Simulation summary

rutile TiO2, (100) film strained 25% of the way to the lattice of SnO2, space group Pnn2, the ideal rutile cell's axes; r²SCAN+rVV10 (remark: this method missed its lab check; functionals disagree on how polar it is; the cell is polar, so this may be a frozen ferroelectric's response; r2SCAN+rVV10 missed a lab check of how strain shifts anatase's soft mode; undoped rutile TiO2 comes out much too soft); soft-mode frequency along a: 113 cm-1; soft-mode frequency along b: 94 cm-1; soft-mode frequency along c: 103 cm-1; soft-mode share of the ionic permittivity along a: 0.99; soft-mode share of the ionic permittivity along b: 0.99; soft-mode share of the ionic permittivity along c: 1
a (111) superlattice of perovskite SrTiO3 and SrHfO3, 1 and 1 cation planes in turn, stress-free, space group P21/c, pseudocubic axes a ≤ b ≤ c; DFT (PBEsol) (remark: the same calculation in r2SCAN+rVV10 missed its lab check; omits the quantum motion that keeps real SrTiO3 non-polar); soft-mode frequency along a: 131 cm-1; soft-mode frequency along b: 172 cm-1; soft-mode frequency along c: 172 cm-1; soft-mode share of the ionic permittivity along a: 0.30; soft-mode share of the ionic permittivity along b: 0.24; soft-mode share of the ionic permittivity along c: 0.24
rutile TiO2 with 2 La for Ti and 1 O vacancy in 8 formula units, lowest arrangement found, stress-free, space group P1, the ideal rutile cell's axes a ≤ b; r²SCAN+rVV10 (remark: this method missed its lab check; the rutile cell is probably only metastable; the rutile cell is partly reconstructed; undoped rutile TiO2 comes out much too soft); soft-mode frequency along a: 182 cm-1; soft-mode frequency along b: 315 cm-1; soft-mode frequency along c: 208 cm-1; soft-mode share of the ionic permittivity along a: 0.14; soft-mode share of the ionic permittivity along b: 0.11; soft-mode share of the ionic permittivity along c: 0.11
Sn-doped anatase TiO2 (1 Sn replacing Ti per 8 f.u.), (001) film, 0% epitaxial strain, P-42m phase, ideal anatase axes, a ≤ b; DFT (PBEsol) (remark: the same calculation in r2SCAN+rVV10 missed its lab check; r2SCAN+rVV10 missed a lab check of how strain shifts anatase's soft mode); soft-mode frequency along a: 113 cm-1; soft-mode frequency along b: 113 cm-1; soft-mode frequency along c: 294 cm-1; soft-mode share of the ionic permittivity along a: 0.21; soft-mode share of the ionic permittivity along b: 0.21; soft-mode share of the ionic permittivity along c: 0.34
rutile TiO2 with 1 Sn for Ti in 8 formula units, (110) film clamped to the lattice of RuO2, space group C2/m, the ideal rutile cell's axes a ≤ b; DFT-LDA (remark: the same calculation in r2SCAN+rVV10 missed its lab check; functionals disagree on whether it's polar; r2SCAN+rVV10 missed a lab check of how strain shifts anatase's soft mode; undoped rutile TiO2 comes out much too soft); soft-mode frequency along a: 39 cm-1; soft-mode frequency along b: 39 cm-1; soft-mode frequency along c: 39 cm-1; soft-mode share of the ionic permittivity along a: 0.34; soft-mode share of the ionic permittivity along b: 0.34; soft-mode share of the ionic permittivity along c: 0.15
SrHfO3 in its perovskite form, (001) epilayer, +2% equibiaxial strain, Pnma, pseudocubic axes chosen so that a ≤ b; r²SCAN+rVV10 (remark: this method missed its lab check; r2SCAN+rVV10 missed a lab check of how strain shifts anatase's soft mode); soft-mode frequency along a: 112 cm-1; soft-mode frequency along b: 112 cm-1; soft-mode frequency along c: 121 cm-1; soft-mode share of the ionic permittivity along a: 0.27; soft-mode share of the ionic permittivity along b: 0.27; soft-mode share of the ionic permittivity along c: 0.32
Sr-site-substituted SrTiO3 in the perovskite structure (1 Zn per 8 f.u.), stress-free, space group Amm2, pseudocubic axes a ≤ b ≤ c; DFT (PBEsol) (remark: the same calculation in r2SCAN+rVV10 missed its lab check; the cell is polar, so this may be a frozen ferroelectric's response; omits the quantum motion that keeps real SrTiO3 non-polar); soft-mode frequency along a: 75 cm-1; soft-mode frequency along b: 152 cm-1; soft-mode frequency along c: 152 cm-1; soft-mode share of the ionic permittivity along a: 0.59; soft-mode share of the ionic permittivity along b: 0.11; soft-mode share of the ionic permittivity along c: 0.11
anatase TiO2 with 1 Ba for Ti and 2 interstitial H in 8 formula units, lowest arrangement found, stress-free, space group P1, the ideal anatase cell's axes a ≤ b; DFT (PBEsol) (remark: the same calculation in r2SCAN+rVV10 missed its lab check; its symmetry isn't settled); soft-mode frequency along a: 162 cm-1; soft-mode frequency along b: 229 cm-1; soft-mode frequency along c: 258 cm-1; soft-mode share of the ionic permittivity along a: 0.11; soft-mode share of the ionic permittivity along b: 0.35; soft-mode share of the ionic permittivity along c: 0.20
rock-salt MgO with 1 Ca for Mg in 16 formula units, stress-free, space group Im-3m, pseudocubic axes a ≤ b ≤ c; DFT (PBEsol) (remark: the same calculation in r2SCAN+rVV10 missed its lab check); soft-mode frequency along a: 327 cm-1; soft-mode frequency along b: 327 cm-1; soft-mode frequency along c: 327 cm-1; soft-mode share of the ionic permittivity along a: 0.32; soft-mode share of the ionic permittivity along b: 0.32; soft-mode share of the ionic permittivity along c: 0.32
SrTiO3 in its perovskite form, (001) film coherently strained to CaRuO3, space group I4cm, pseudocubic axes with a ≤ b; DFT (PBEsol) (remark: the same calculation in r2SCAN+rVV10 missed its lab check; the cell is polar, so this may be a frozen ferroelectric's response; r2SCAN+rVV10 missed a lab check of how strain shifts anatase's soft mode; omits the quantum motion that keeps real SrTiO3 non-polar); soft-mode frequency along a: 90 cm-1; soft-mode frequency along b: 90 cm-1; soft-mode frequency along c: 143 cm-1; soft-mode share of the ionic permittivity along a: 0.12; soft-mode share of the ionic permittivity along b: 0.12; soft-mode share of the ionic permittivity along c: 0.34
Sr3Ti2O7 member of the Ruddlesden-Popper homologous series, (001) film at +2% biaxial strain, space group Cmc21, the ideal Ruddlesden-Popper cell's axes a ≤ b; DFT (PBEsol) (remark: the same calculation in r2SCAN+rVV10 missed its lab check; functionals give different space groups; the cell is polar, so this may be a frozen ferroelectric's response; r2SCAN+rVV10 missed a lab check of how strain shifts anatase's soft mode); soft-mode frequency along a: 89 cm-1; soft-mode frequency along b: 89 cm-1; soft-mode frequency along c: 191 cm-1; soft-mode share of the ionic permittivity along a: 0.11; soft-mode share of the ionic permittivity along b: 0.11; soft-mode share of the ionic permittivity along c: 0.29
TiO2 in its rutile form, -0.5% biaxially strained (111) layer, C2/m symmetry, axes in the ideal rutile setting, a ≤ b; DFT (PBEsol) (remark: the same calculation in r2SCAN+rVV10 missed its lab check; its symmetry isn't settled; r2SCAN+rVV10 missed a lab check of how strain shifts anatase's soft mode; undoped rutile TiO2 comes out much too soft); soft-mode frequency along a: 105 cm-1; soft-mode frequency along b: 105 cm-1; soft-mode frequency along c: 70 cm-1; soft-mode share of the ionic permittivity along a: 0.42; soft-mode share of the ionic permittivity along b: 0.42; soft-mode share of the ionic permittivity along c: 0.48
rutile cell of 8 TiO2 formula units with 2 Ti replaced with Sc and 1 O atom removed, lowest arrangement found, (110) film clamped to the lattice of IrO2, space group Imm2, the ideal rutile cell's axes a ≤ b; DFT-LDA (remark: the same calculation in r2SCAN+rVV10 missed its lab check; for one orientation of the dopants; r2SCAN+rVV10 missed a lab check of how strain shifts anatase's soft mode; undoped rutile TiO2 comes out much too soft); soft-mode frequency along a: 211 cm-1; soft-mode frequency along b: 211 cm-1; soft-mode frequency along c: 89 cm-1; soft-mode share of the ionic permittivity along a: 0.12; soft-mode share of the ionic permittivity along b: 0.12; soft-mode share of the ionic permittivity along c: 0.21
Be-substituted rocksalt MgO (4 Be_Mg per 16-f.u. cell), lowest arrangement found, stress-free, space group Pmn21, pseudocubic axes a ≤ b ≤ c; DFT-LDA (remark: the same calculation in r2SCAN+rVV10 missed its lab check); soft-mode frequency along a: 418 cm-1; soft-mode frequency along b: 418 cm-1; soft-mode frequency along c: 330 cm-1; soft-mode share of the ionic permittivity along a: 0.35; soft-mode share of the ionic permittivity along b: 0.35; soft-mode share of the ionic permittivity along c: 0.14
rutile cell of 8 TiO2 formula units with 2 Ti replaced with Dy and 1 O atom removed, zero-stress geometry, most favorable configuration found, SG Imm2, directions from the ideal rutile cell, a ≤ b; r²SCAN+rVV10 (remark: this method missed its lab check; undoped rutile TiO2 comes out much too soft); soft-mode frequency along a: 70 cm-1; soft-mode frequency along b: 70 cm-1; soft-mode frequency along c: 113 cm-1; soft-mode share of the ionic permittivity along a: 0.12; soft-mode share of the ionic permittivity along b: 0.12; soft-mode share of the ionic permittivity along c: 0.28
rutile TiO2 with 1 Ti replaced by Sn in a supercell of 8 formula units, fully strained epitaxial (101) film on MoO2, P1 phase, ideal rutile axes; DFT-LDA (remark: the same calculation in r2SCAN+rVV10 missed its lab check; for one orientation of the dopants; the cell is polar, so this may be a frozen ferroelectric's response; r2SCAN+rVV10 missed a lab check of how strain shifts anatase's soft mode; undoped rutile TiO2 comes out much too soft); soft-mode frequency along a: 53 cm-1; soft-mode frequency along b: 53 cm-1; soft-mode frequency along c: 109 cm-1; soft-mode share of the ionic permittivity along a: 0.41; soft-mode share of the ionic permittivity along b: 0.43; soft-mode share of the ionic permittivity along c: 0.42
perovskite BaTiO3, (111) film at -2% biaxial strain, space group R3m, pseudocubic axes a ≤ b ≤ c; DFT (PBEsol) (remark: the same calculation in r2SCAN+rVV10 missed its lab check; the cell is polar, so this may be a frozen ferroelectric's response; r2SCAN+rVV10 missed a lab check of how strain shifts anatase's soft mode); soft-mode frequency along a: 178 cm-1; soft-mode frequency along b: 178 cm-1; soft-mode frequency along c: 178 cm-1; soft-mode share of the ionic permittivity along a: 0.16; soft-mode share of the ionic permittivity along b: 0.16; soft-mode share of the ionic permittivity along c: 0.65
rutile TiO2, (001) film strained 50% of the way to the lattice of RhO2, space group P42/mnm, the ideal rutile cell's axes a ≤ b; DFT-LDA (remark: the same calculation in r2SCAN+rVV10 missed its lab check; r2SCAN+rVV10 missed a lab check of how strain shifts anatase's soft mode; undoped rutile TiO2 comes out much too soft); soft-mode frequency along a: 147 cm-1; soft-mode frequency along b: 147 cm-1; soft-mode frequency along c: 146 cm-1; soft-mode share of the ionic permittivity along a: 0.95; soft-mode share of the ionic permittivity along b: 0.95; soft-mode share of the ionic permittivity along c: 1
perovskite SrTiO3/LaAlO3 (111) superlattice, alternating 1 and 1 cation layers, zero stress, space group I-4, pseudocubic axes with a ≤ b ≤ c; DFT (PBEsol) (remark: the same calculation in r2SCAN+rVV10 missed its lab check; its symmetry isn't settled; omits the quantum motion that keeps real SrTiO3 non-polar); soft-mode frequency along a: 20 cm-1; soft-mode frequency along b: 20 cm-1; soft-mode frequency along c: 143 cm-1; soft-mode share of the ionic permittivity along a: 0.66; soft-mode share of the ionic permittivity along b: 0.66; soft-mode share of the ionic permittivity along c: 0.20
perovskite SrTiO3 with 2 Nb for Ti and 1 Sr vacancy in 4 formula units, lowest arrangement found, stress-free, space group C2, pseudocubic axes a ≤ b ≤ c; DFT-LDA (remark: the same calculation in r2SCAN+rVV10 missed its lab check; the cell is polar, so this may be a frozen ferroelectric's response; omits the quantum motion that keeps real SrTiO3 non-polar); soft-mode frequency along a: 39 cm-1; soft-mode frequency along b: 47 cm-1; soft-mode frequency along c: 60 cm-1; soft-mode share of the ionic permittivity along a: 0.47; soft-mode share of the ionic permittivity along b: 0.39; soft-mode share of the ionic permittivity along c: 0.15
perovskite SrZrO3, (111) film at -2% biaxial strain, space group P21/c, pseudocubic axes a ≤ b ≤ c; DFT (PBEsol) (remark: the same calculation in r2SCAN+rVV10 missed its lab check; r2SCAN+rVV10 missed a lab check of how strain shifts anatase's soft mode); soft-mode frequency along a: 120 cm-1; soft-mode frequency along b: 195 cm-1; soft-mode frequency along c: 195 cm-1; soft-mode share of the ionic permittivity along a: 0.19; soft-mode share of the ionic permittivity along b: 0.19; soft-mode share of the ionic permittivity along c: 0.19
Zr-doped anatase TiO2 (1 Zr replacing Ti per 8 f.u.), (101) film at +2% biaxial strain, space group P1, the ideal anatase cell's axes; r²SCAN+rVV10 (remark: this method missed its lab check; the cell is polar, so this may be a frozen ferroelectric's response; r2SCAN+rVV10 missed a lab check of how strain shifts anatase's soft mode); soft-mode frequency along a: 113 cm-1; soft-mode frequency along b: 128 cm-1; soft-mode frequency along c: 292 cm-1; soft-mode share of the ionic permittivity along a: 0.28; soft-mode share of the ionic permittivity along b: 0.14; soft-mode share of the ionic permittivity along c: 0.24
Mg/La co-doped CaTiO3 perovskite (1 Mg replacing Ti and 2 La replacing Ca per 8 f.u.), lowest-energy configuration found, zero stress, space group P1, pseudocubic axes with a ≤ b ≤ c; r²SCAN+rVV10 (remark: this method missed its lab check; the perovskite cell's tilts and polarity may come from its cation order; functionals disagree on how polar it is; the cell is polar, so this may be a frozen ferroelectric's response); soft-mode frequency along a: 83 cm-1; soft-mode frequency along b: 135 cm-1; soft-mode frequency along c: 89 cm-1; soft-mode share of the ionic permittivity along a: 0.36; soft-mode share of the ionic permittivity along b: 0.27; soft-mode share of the ionic permittivity along c: 0.18
perovskite SrTiO3 with 1 Hf for Ti in 4 formula units, (111) film at +2% biaxial strain, space group P1, pseudocubic axes a ≤ b ≤ c; DFT-LDA (remark: the same calculation in r2SCAN+rVV10 missed its lab check; for one orientation of the dopants; the cell is polar, so this may be a frozen ferroelectric's response; r2SCAN+rVV10 missed a lab check of how strain shifts anatase's soft mode; omits the quantum motion that keeps real SrTiO3 non-polar); soft-mode frequency along a: 52 cm-1; soft-mode frequency along b: 93 cm-1; soft-mode frequency along c: 156 cm-1; soft-mode share of the ionic permittivity along a: 0.20; soft-mode share of the ionic permittivity along b: 0.11; soft-mode share of the ionic permittivity along c: 0.19
SrTiO3 perovskite with 1 Sr on Ti sites and 1 oxygen vacancy per 8 f.u., lowest-energy configuration found, zero stress, space group P1, pseudocubic axes with a ≤ b ≤ c; r²SCAN+rVV10 (remark: this method missed its lab check; the cell is polar, so this may be a frozen ferroelectric's response; omits the quantum motion that keeps real SrTiO3 non-polar); soft-mode frequency along a: 60 cm-1; soft-mode frequency along b: 176 cm-1; soft-mode frequency along c: 270 cm-1; soft-mode share of the ionic permittivity along a: 0.10; soft-mode share of the ionic permittivity along b: 0.09; soft-mode share of the ionic permittivity along c: 0.13
perovskite SrTiO3 with 1 Nb for Ti and 1 N for O in 4 formula units, lowest arrangement found, stress-free, space group P1, pseudocubic axes a ≤ b ≤ c; DFT (PBEsol) (remark: the same calculation in r2SCAN+rVV10 missed its lab check; functionals disagree on whether it's polar; the cell is polar, so this may be a frozen ferroelectric's response; omits the quantum motion that keeps real SrTiO3 non-polar); soft-mode frequency along a: 41 cm-1; soft-mode frequency along b: 41 cm-1; soft-mode frequency along c: 144 cm-1; soft-mode share of the ionic permittivity along a: 0.42; soft-mode share of the ionic permittivity along b: 0.40; soft-mode share of the ionic permittivity along c: 0.28
perovskite SrTiO3 with 2 Y for Sr and 1 Sr vacancy in 4 formula units, lowest arrangement found, stress-free, space group Pm, pseudocubic axes a ≤ b ≤ c; DFT-LDA (remark: the same calculation in r2SCAN+rVV10 missed its lab check; the cell is polar, so this may be a frozen ferroelectric's response; omits the quantum motion that keeps real SrTiO3 non-polar); soft-mode frequency along a: 108 cm-1; soft-mode frequency along b: 272 cm-1; soft-mode frequency along c: 140 cm-1; soft-mode share of the ionic permittivity along a: 0.13; soft-mode share of the ionic permittivity along b: 0.27; soft-mode share of the ionic permittivity along c: 0.28
rutile TiO2 with 1 Ti replaced by Zr in a supercell of 8 formula units, fully strained epitaxial (101) film on MoO2, P1 phase, ideal rutile axes; DFT-LDA (remark: the same calculation in r2SCAN+rVV10 missed its lab check; for one orientation of the dopants; the cell is polar, so this may be a frozen ferroelectric's response; r2SCAN+rVV10 missed a lab check of how strain shifts anatase's soft mode; undoped rutile TiO2 comes out much too soft); soft-mode frequency along a: 46 cm-1; soft-mode frequency along b: 46 cm-1; soft-mode frequency along c: 99 cm-1; soft-mode share of the ionic permittivity along a: 0.29; soft-mode share of the ionic permittivity along b: 0.24; soft-mode share of the ionic permittivity along c: 0.31
Ba2TiO4 member of the Ruddlesden-Popper homologous series, (001) film at +2% biaxial strain, space group Cmcm, the ideal Ruddlesden-Popper cell's axes a ≤ b; DFT (PBEsol) (remark: the same calculation in r2SCAN+rVV10 missed its lab check; r2SCAN+rVV10 missed a lab check of how strain shifts anatase's soft mode); soft-mode frequency along a: 128 cm-1; soft-mode frequency along b: 128 cm-1; soft-mode frequency along c: 183 cm-1; soft-mode share of the ionic permittivity along a: 0.45; soft-mode share of the ionic permittivity along b: 0.45; soft-mode share of the ionic permittivity along c: 0.51
anatase TiO2 co-doped with 1 Y on Ti and 1 Cl on O sites per 8 formula units, most stable arrangement identified, P1 cell fully relaxed at 0 GPa, ideal anatase axis convention with a ≤ b; DFT (PBEsol) (remark: the same calculation in r2SCAN+rVV10 missed its lab check; functionals give different space groups; the cell is polar, so this may be a frozen ferroelectric's response); soft-mode frequency along a: 132 cm-1; soft-mode frequency along b: 36 cm-1; soft-mode frequency along c: 328 cm-1; soft-mode share of the ionic permittivity along a: 0.22; soft-mode share of the ionic permittivity along b: 0.41; soft-mode share of the ionic permittivity along c: 0.14
La/Al co-substituted Sr2TiO4 (Ruddlesden-Popper phase, 2 La replacing Sr and 2 Al replacing Ti in 4 f.u.), lowest arrangement found, stress-free, space group Pmma, the ideal Ruddlesden-Popper cell's axes a ≤ b; DFT (PBEsol) (remark: the same calculation in r2SCAN+rVV10 missed its lab check); soft-mode frequency along a: 75 cm-1; soft-mode frequency along b: 75 cm-1; soft-mode frequency along c: 138 cm-1; soft-mode share of the ionic permittivity along a: 0.10; soft-mode share of the ionic permittivity along b: 0.10; soft-mode share of the ionic permittivity along c: 0.11
Ti-site-substituted CaTiO3 in the perovskite structure (6 Hf per 8 f.u.), SQS, no configurational averaging, zero stress, space group: P1, pseudocubic axes: a ≤ b ≤ c; DFT-LDA (remark: the same calculation in r2SCAN+rVV10 missed its lab check; the cell is polar, so this may be a frozen ferroelectric's response); soft-mode frequency along a: 89 cm-1; soft-mode frequency along b: 185 cm-1; soft-mode frequency along c: 165 cm-1; soft-mode share of the ionic permittivity along a: 0.28; soft-mode share of the ionic permittivity along b: 0.20; soft-mode share of the ionic permittivity along c: 0.09